With r2SCAN, we obtain for Ru2Pt5AgAl7 in Cm a lattice constant a of 6.935 Å, a lattice constant b of 4.016 Å and a lattice constant c of 18.74 Å.

Calculations on As substituting for Sb (next to 3 Al and 1 In) in In4Al3P5Sb2 in Cm (1 in 4) with r2SCAN yield a lattice constant a of 18.02 Å, a lattice constant b of 4.147 Å, a lattice constant c of 10.19 Å, a mean distance from the doped site to its 4 nearest neighbours of 2.529 Å and a change in volume per atom of -1.785 %.

With HSE06, we obtain for a Sb substitutional on Te (SbTe) in Li2MgGeTe4 in I-4 (1/16 substitution) a lattice constant a of 6.446 Å, a lattice constant c of 12.09 Å, a mean distance from the doped site to its 4 nearest neighbours of 2.810 Å and a change in volume per atom of 0.239 %.

With r2SCAN, we obtain for a Bi substitutional on As (BiAs) in Ag3AsS4 in Pmn2_1 (1/4 substitution) a lattice constant a of 7.919 Å, a lattice constant b of 7.020 Å, a lattice constant c of 6.675 Å, a mean distance from the doped site to its 4 nearest neighbours of 2.497 Å and a change in volume per atom of 2.566 %.

With PBEsol, we obtain for GdCuO2 in R-3m a lattice constant a of 3.590 Å, a lattice constant c of 16.88 Å, a density of 6.686 g/cm³, a mean distance to the nearest neighbour of 1.923 Å and a shortest distance between two atoms of 1.795 Å.

With r2SCAN, we obtain for an In substitutional on Zn (InZn) in ordered Cd0.75Zn0.25Se0.75Te0.25 in Pm (1/4 substitution) a lattice constant a of 7.160 Å, a lattice constant b of 4.369 Å, a lattice constant c of 7.556 Å, a mean distance from the doped site to its 4 nearest neighbours of 2.740 Å and a change in volume per atom of 2.782 %.

With r2SCAN, we obtain for Cu2CoSiO5 in C2/m a lattice constant a of 9.452 Å, a lattice constant b of 6.216 Å and a lattice constant c of 7.912 Å.

Calculations on a Pb substitutional on Si (PbSi) (site 8 of 8) in Si4CGe3 in Pmm2 (12.5% Pb-doped) with r2SCAN yield a lattice constant a of 3.737 Å, a lattice constant b of 3.828 Å, a lattice constant c of 21.79 Å, a mean distance from the doped site to its 2 nearest neighbours of 2.354 Å and a change in volume per atom of 6.184 %.

Calculations on an As substitutional on Se (AsSe) (site 2 of 3) in a sheet of ordered MoS0.5Se1.5 (1/18 substitution) with r2SCAN yield a lattice constant a of 3.282 Å, a lattice constant b of 5.679 Å, a height between the outermost atoms of 3.398 Å, a mean distance from the doped site to its 3 nearest neighbours of 2.556 Å and a change in area per atom of -0.177 %.

Calculations on a Fe substitutional on Co (FeCo) in Mn2CoAl in P4mm (1/8 substitution) with r2SCAN yield a lattice constant a of 2.961 Å, a lattice constant c of 5.914 Å, a mean distance from the doped site to its 14 nearest neighbours of 2.709 Å and a change in volume per atom of 0.513 %.

With r2SCAN, we obtain for a Ba substitutional on Y (BaY) in YPb2SbO6 in C2/m (1/4 substitution) a lattice constant a of 10.05 Å, a lattice constant b of 5.867 Å, a lattice constant c of 6.038 Å, a mean distance from the doped site to its 6 nearest neighbours of 2.515 Å and a change in volume per atom of 3.127 %.

Calculations on a Ge substitutional on W (GeW) in WAl12 in Im-3 (1/4 substitution) with r2SCAN yield a lattice constant a of 7.551 Å, a mean distance from the doped site to its 12 nearest neighbours of 2.828 Å and a change in volume per atom of 0.485 %.